{"formula": "a-InGaZnO (In:Ga:Zn = 4:1:1)", "case": "O atom (bonded to 4 In; 2.90 Å from the defect) at an O vacancy holding two H (charge +2; as one H on metal and a hydroxyl; the missing O was bonded to 3 In and 1 Zn; nearest metals Zn at 1.9 Å, In at 2.1 Å, In at 2.2 Å, In at 2.4 Å and In at 3.6 Å)", "xc": "r²SCAN", "remark": "such values missed their lab check; a learned potential made the glass", "C_Q(¹⁷O) [MHz]": 1.41, "ηQ": 0.59}
{"formula": "O-precovered Ru(0001) (0.25 ML, hcp sites, 2×2)", "case": "surface Ru atom (bonded to 9 Ru, and to Cl of the adsorbate; 1.2 Å below the adsorbate-free surface's top heavy atom; one of 2 alike) beside intact adsorbed TaCl5, coverage 0.99 per nm²", "xc": "r2SCAN ΔSCF on r2SCAN+rVV10 geometries", "remark": "its lab check passed, but had no case like this", "binding energy Eb of the ruthenium 3d5/2 level with respect to the Fermi energy after calibration to one experimental line [eV]": 279.63, "Ru 3d5/2 relative binding energy (substrate line set to zero) [eV]": -0.36, "initial-state contribution to the Ru 3d5/2 core-level shift relative to the substrate peak [eV]": -0.32, "final-state contribution to the Ru 3d5/2 core-level shift relative to the substrate peak [eV]": -0.04}
{"formula": "B20 CoSi(001) / 7 atomic planes of N-terminated rock-salt TiN(111) / B20 CoSi(001) junction", "case": "listed from the bottom up, matched at 5:12:5 surface cells, strained by up to 2.4%, each crystal's close-packed rows turned from the last one's by 7° then 7°", "xc": "LDA + Landauer transport", "remark": "the same calculation in r2SCAN missed its lab check on sharp joins of pure metals; an idealized interface; may not be converged; sensitive to the cell, as the crystal has few channels; its magnetic state is unsure", "specific resistance [fΩ m²]": 31.7, "average reflection probability R [%]": 70.6, "Landauer conductance per unit area [×10¹⁵ S/m²]": 0.02227}
{"formula": "acid dissociation [Ge(OH)3(H2O)2]⁺(aq) ⇌ [Ge(OH)4](aq) + H2O + H⁺(aq)", "xc": "LC-ωPBE-D3(BJ)/SMD//B3LYP-D4 with no outer waters and a literature proton hydration energy", "remark": "the same calculation in ωB97M-V/SMD missed its lab check; the method's mean absolute error on like measurements is 4.1 log units", "acid ionization constant (pK_a) at 25 °C": -9.5}
{"formula": "IrSi", "sg": "Pnma", "case": "free-standing 0.63 nm thick (001) film, 8 atomic layers, both faces Si-terminated and cut 0.89 Å above the next Ir layer", "xc": "RPBE on rescaled r2SCAN geometries", "remark": "this method missed its lab check on elements' work functions", "work function [eV]": 4.81}
{"formula": "Al0.67Sc0.33N, layered hexagonal, buckling suppressed by constraint, B dopant on 4.17% of cation sites", "case": "stress-free, one quasi-random Al30Sc16B2N48 cell", "xc": "r2SCAN+rVV10", "effective CN of Al": 4.3, "mean bond length at Al sites [Å]": 1.959, "effective CN of Sc": 4.7, "mean bond length at Sc sites [Å]": 2.106, "effective CN of B": 2.5, "mean bond length at B sites [Å]": 1.486}
{"formula": "the gas-phase reaction PdMe2(PMe3)2 → PdMe(PMe3)2 + Me", "xc": "ωB97M-V//PBE0-D3(BJ)", "remark": "not checked against measurements", "enthalpy of bond dissociation at 298 K [kJ mol⁻¹]": 232.7, "ΔG (298 K, 1 bar) [kJ mol⁻¹]": 177, "ΔG (500 K, 1 bar) [kJ mol⁻¹]": 140, "ΔG (700 K, 1 bar) [kJ mol⁻¹]": 104}
{"formula": "substitutional Al atom in the top layer of Ti(0001)", "xc": "r2SCAN+rVV10 on rescaled rev-vdW-DF2 geometries", "remark": "the same calculation in rev-vdW-DF2 missed its lab check on pure metals; magnetic, but relaxed without spin", "substitution energy of Al for Ti relative to bulk Al and bulk Ti [eV]": -1.49, "seg. energy (ref. like site at depth 4.5 Å, negative favors this site) [eV]": -0.41}
{"formula": "amorphous HfO2 with 6.7 OH per nm²", "case": "reaction [C2H5S]* + Hf(NMe2)4 → NMe2* + [C2H5S]Hf(NMe2)3 (Hf(NMe2)4 = tetrakis(dimethylamido)hafnium) at a full inhibitor layer of ethanethiol (bound by EtSH + OH* → C2H5S* + H2O; 3.3 per nm²), 1.19 nm² cell, gas at 10 Pa", "xc": "transition-state theory on ωB97M-V//r2SCAN+rVV10", "remark": "not checked against measurements; from a constrained structure, not a true saddle; in the adsorbed product the ligand only bridges to the surface; one patch of a glass that a learned potential made; the products lie above the transition state; with estimated vibrations", "log10(r_net / s⁻¹) per site at 150 °C, competing reactions neglected": -5.8, "log10(r_net / s⁻¹) per site at 250 °C, competing reactions neglected": -6.2, "log10(r_net / s⁻¹) per site at 350 °C, competing reactions neglected": -6.4}
{"formula": "amorphous In-Ga-Zn oxide (In:Ga:Zn = 2:1:2)", "case": "Zn atom (bonded to 4 O; 3.70 Å from the defect) at an O vacancy holding one H (charge +1; as H on metal; the missing O was bonded to 3 In and 1 Ga; nearest metals Ga at 1.8 Å, In at 2.4 Å, In at 2.5 Å, In at 2.5 Å and Ga at 3.6 Å)", "xc": "LAK on r2SCAN geometries", "remark": "such values missed their lab check; a learned potential made the glass", "C_Q(⁶⁷Zn) [MHz]": -25.6}
{"formula": "zinc sulfide", "sg": "F-43m", "case": "interstitial Frank partial, Burgers vector 1/3⟨111⟩, line along ⟨110⟩, fault plane (111), lowest core structure found, dipole array with cores 19 Å apart", "xc": "r²SCAN", "remark": "the same calculation in HSE06 missed its lab check", "topmost filled level over both cores, measured from the top of the bulk valence band, at a bulk gap of 2.71 eV [eV]": 0.75, "lowest unoccupied level relative to the bulk VBM (over both cores, bulk band gap 2.71 eV) [eV]": 2.48}
{"formula": "wurtzite-structure Al0.75Sc0.25N containing 8.33 at.% zinc and 8.33 at.% zirconium relative to total cations", "case": "stress-free, one quasi-random Al28Sc12Zr4Zn4N48 cell", "xc": "GGA-PBEsol", "remark": "the same calculation in HSE06 missed its lab check", "calculated energy gap (counting any defect levels) [eV]": 2.03}